Calculated properties

We ran r2SCAN on HSE06 geometries on a defect pair of a substitutional silicon impurity at the aluminum site and a substitutional beryllium impurity at the aluminum site in 2H-aluminum nitride (charge +1, spin 1/2, about Cs symmetry, nucleus: Al with 4 N at 1.87 to 1.90 Å, 1.89 Å from the atom with the most spin, mean of 2 alike) and found that its quadrupole coupling eQVzz/h of ²⁷Al is 4.69 MHz and its net spin on the atom (in its Voronoi cell) is -0.004 electrons.